1. amorphous In-Ga-Zn oxide (In:Ga:Zn = 5:1:6), O atom (bonded to 2 In and 2 Zn; to 1 In and 3 Zn without the defect; 2.60 Å from the defect) at interstitial H (charge -1; as H on metal; nearest metals Zn at 1.7 Å, Zn at 1.9 Å, In at 2.3 Å, Zn at 2.5 Å and Zn at 3.1 Å): LAK on r²SCAN geometries (remark: such values missed their lab check; a learned potential made the glass; usually not the lowest form at this charge; includes a lasting rearrangement of the glass; the sign means little, as η is near 1) nuclear quadrupole coupling constant C_Q of ¹⁷O -2.01 MHz
2. cubic ZnS (F-43m) with Al at 1.56% of the Zn positions and a dopant density of 4.0 × 10²⁰ /cm³, ordered neutral dopants, r2SCAN lattice parameters of the pristine host, site symmetry -43m: r2SCAN meta-GGA (remark: not checked against measurements) mean nearest-neighbour distance of aluminum 2.277 Å, displacement Δr of Al relative to the host lattice site 0.00 Å, average nearest-neighbor distance of the replaced atom in the undoped crystal 2.334 Å
3. amorphous ternary oxide containing indium and gallium in a mole ratio of 1 to 5, O atom (bonded to 2 In and 1 Ga; 3.63 Å from the defect) at an O vacancy (charge 0; the missing O was bonded to 1 In and 2 Ga; nearest metals Ga at 1.3 Å, Ga at 1.8 Å, In at 2.4 Å, Ga at 3.3 Å and Ga at 3.6 Å): r2SCAN meta-GGA (remark: not checked against measurements; a learned potential made the glass; with the core hole its sign may differ) initial-state O 1s core-level shift (CLS) from the mean O binding energy in the defect-free film -0.46 eV, initial-state O 1s core-level binding energy shift relative to the same atom in the defect-free structure -0.02 eV
4. amorphous InGaZnO₄ surface with 6.9 OH groups per nm², band of the Ga-O stretch of OH bonded to Ga (one mode per cell) at the reacting site before the step O-SiH2(NEt2)* + H2O → O-SiH2(OH)* + HNEt2 (earlier: SiH2(NEt2)2 binds at O-H and loses NEt2 as HNEt2), 1.2 nm² per periodic cell: DFT (PBEsol) (remark: not checked against measurements; one small patch, and a learned potential made the glass) out-of-plane IR intensity per cell 14 km/mol
5. hydrogen interstitial defect in amorphous In-Sn-Zn oxide of metal composition In:Sn:Zn = 4:1:1: HSE06 hybrid DFT (remark: a learned potential made the glass; not checked against measurements; the RPA puts such levels lower in energy; some of its traps are shallow in r2SCAN, and may ionise in a larger cell) σ[ε(+1/-1)] over samples, each charge at its lowest-energy site 0.10 eV
6. SiO₂(101) (α-cristobalite, single SiOH: 4.9 nm⁻²), C atom (in C7H17HfN2O2; bonded to H and 2 O) of the adsorbed product of the step O-Hf(NEtMe)3* + HCOOH → O-Hf(NEtMe)2(O2CH)* + HNEtMe (earlier: Hf(NEtMe)4 binds at O-H and loses NEtMe as HNEtMe), adsorption density 0.61 nm⁻²: r²SCAN ΔSCF on r²SCAN+rVV10 geometries (remark: not checked against measurements; the product may have lower forms) C 1s CLS, initial-state component, relative to C bonded to H and 2 O in HCOOH(g) 0.88 eV
7. baddeleyite-type HfO₂, Hᵢ–Ba_Hf complex, total magnetic moment 1 μB for q = 0 and 0 μB for q = -1, metastable configuration at q = -1: HSE06 hybrid DFT (remark: one charge is never the lowest (negative U); the host also self-traps holes; such barriers missed their lab check, and real ones can be far lower) hole capture barrier from Marcus theory (initial charge state -1) 0.00 eV
8. RhF₆ + Ga(CH₃)₃ → Rh(CH₃)F₅ + Ga(CH₃)₂F (gas-phase ligand exchange): ωB97X-D3(BJ) d(Ga–F) of the new bond in the second product 1.78 Å, Ga–F Mayer bond order in the second product (new bond) 0.93, q_Hirshfeld(Ga) in product 2 0.59 e
9. clean monoclinic ZrO₂(1̄11), ordered monolayer of the phosphonic acid C6H6F9O3P (R-PO(OH)2 → RPO3H* + H*, R = 1H,1H,2H,2H-perfluorohexyl, H* on a surface anion), 3.38 molecules/nm², 3 per cell: r²SCAN+rVV10 on rev-vdW-DF2 geometries (remark: this kind of calculation missed its lab check; such changes were mostly too negative) work function shift relative to the uncoated surface, from the vacuum potential step in the absence of band bending 0.54 eV
10. a-TiSi₂O₆, reaction Ti-O + NH3 → Ti-NH2 + H-O of one molecule with one Ti-O bond, representative scissile bond of 1.93 Å, attacked Ti center 5-fold coordinated by O, departing O 3-fold by Ti, angled 92° and 128° from that bond: r²SCAN on r²SCAN+rVV10 geometries (remark: not checked against measurements; a learned potential made the glass; other bonds change too; the search is unsure in glasses with a metal) energy of the pre-reaction complex relative to the gas-phase molecule and the bare glass -0.97 eV
11. (110) facet of CuCl, ligand transfer Cl* + Hacnac → acnac* + HCl (acnac = 4-iminopent-2-en-2-olate), which hands acnac to a top Cu atom (originally bonded to 3 Cl), 1.60 nm² slab cell: RPBE//r²SCAN+rVV10 (remark: not checked against measurements; the whole slab distorted, so it may not be the real surface) energy of reaction from isolated reactants to desorbed products, with the surface in its most stable structure found 1.27 eV
12. single nitrogen atom on the (0001) face of zirconium: RPBE (remark: the same calculation in r2SCAN+rVV10 missed its lab check on barriers; the adatom is metastable, as it's lower once it enters or rearranges the surface; the program warned about an electronic state; the slab's magnetism may be an artefact) hopping diffusion barrier E_hop along the lowest-barrier direction 0.941 eV
13. reaction Co(acac)3* → Co(acac)2* + acac* on Si-terminated CoSi2(111) precovered with 4.0 Si per nm², 1.49 nm² cell, acac: acetylacetonate: harmonic transition-state theory on RPBE//rev-vdW-DF2 (remark: the surface itself rearranges; DFT didn't follow the whole path) log10 of the backward rate constant in site⁻¹ s⁻¹ at 300 °C and unit coverages 3.9
14. amorphous ternary oxide containing indium and zinc in a mole ratio of 2 to 1, O atom (bonded to 2 In and 2 Zn; 3.20 Å from the defect) at an O vacancy holding two H (charge 0; as two H on metals; the missing O was bonded to 4 In; nearest metals In at 2.1 Å, In at 2.3 Å, In at 2.4 Å, In at 2.8 Å and Zn at 3.7 Å): r2SCAN meta-GGA (remark: such values missed their lab check; a learned potential made the glass) nuclear quadrupole coupling constant C_Q of ¹⁷O -1.93 MHz, ηQ 0.87
15. the reaction SiH3N(CH3)2* → SiH2N(CH3)2* + H* on Ru/Si-terminated CsCl-type RuSi(110) precovered with 4.1 N(CH3)2 per nm², 0.97 nm² cell: RPBE//rev-vdW-DF2 (remark: the surface itself rearranges; the layer rearranges into a higher form than its reference, and a lower one may exist; an earlier saddle may be higher; the top lies below the separated reactants or products) saddle-point energy with respect to the gaseous reactant 0.76 eV, transition-state energy relative to that on the clean surface, both referenced to the gas phase 1.49 eV
16. the reaction Nb(Cp)* → Nb(cyclo[CCHCHCHCH])* + H* on Si-terminated NbSi2(10-12) precovered with 15.6 Si per nm², 1.53 nm² cell: RPBE//rev-vdW-DF2 (remark: the surface itself rearranges; the layer rearranges into a lower form than its reference; an adsorbed state may be short-lived; the layer has a lower arrangement that the search missed; the saddle has no imaginary mode on a rigid slab; counts from the reactant's rearranged layer; the layer is metastable; the barrier may be too low, as DFT didn't follow the whole path; the saddle is mainly another motion than the bond's breaking) intrinsic activation energy of the surface step, from the adsorbed reactant 1.61 eV